{"compound": "gaseous Ge(hmds)", "system": "name: (bis(trimethylsilyl)amido)germanium", "method": "binary-encounter-Bethe (BEB) theory on G0W0 levels//ωB97X-D3(BJ)", "remark": "this method missed its lab check", "peak electron-impact TICS [Å²]": 32.8}
{"compound": "gaseous ZnFI", "system": "name: fluoroiodozinc", "method": "binary-encounter-Bethe (BEB) theory on G0W0 levels//ωB97X-D3(BJ)", "remark": "this method missed its lab check", "peak electron-impact TICS [Å²]": 8.91}
{"compound": "gaseous BH(CO)", "system": "name: carbonylhydridoboron", "method": "binary-encounter-Bethe (BEB) theory on G0W0 levels//ωB97X-D3(BJ)", "remark": "this method missed its lab check", "peak electron-impact TICS [Å²]": 5.42}
{"compound": "gaseous IrF2Cl2", "system": "name: dichlorodifluoroiridium", "method": "binary-encounter-Bethe (BEB) theory on G0W0 levels//ωB97X-D3(BJ)", "remark": "not checked against measurements", "peak electron-impact TICS [Å²]": 14.0, "peak position of the electron-impact ionization cross section [eV]": 84}
{"compound": "gaseous C2H6", "system": "name: ethane", "method": "binary-encounter-Bethe (BEB) theory on G0W0 levels//ωB97X-D3(BJ)", "remark": "this method missed its lab check", "peak electron-impact TICS [Å²]": 6.36}
{"compound": "gaseous TiF4(AsH3)", "system": "name: (arsine)tetrafluorotitanium", "method": "binary-encounter-Bethe (BEB) theory on G0W0 levels//ωB97X-D3(BJ)", "remark": "not checked against measurements", "peak electron-impact TICS [Å²]": 12.4, "peak position of the electron-impact ionization cross section [eV]": 96}
{"compound": "gaseous GaH2Br", "system": "name: bromodihydridogallium", "method": "binary-encounter-Bethe (BEB) theory on G0W0 levels//ωB97X-D3(BJ)", "remark": "this method missed its lab check", "peak electron-impact TICS [Å²]": 8.22}
{"compound": "gaseous NiMe2(cod)", "system": "name: (1,5-cyclooctadiene)dimethylnickel", "method": "binary-encounter-Bethe (BEB) theory on Hartree-Fock orbitals with an ωB97M-V threshold", "remark": "not checked against measurements; its ionization threshold is unsure", "peak electron-impact TICS [Å²]": 27.0, "peak position of the electron-impact ionization cross section [eV]": 83}